When a free-standing (011) film of 8 cation layers cut from monoclinic (P21/c) ZrO2 (with 3 × (O replaced by 2 F) on each face per 38 Å² cell) is calculated with r2SCAN+rVV10 (remark: not checked against measurements; the k-mesh can miss a band edge), the electron affinity (from the bulk band edge, mean of both faces) is 5.50 eV.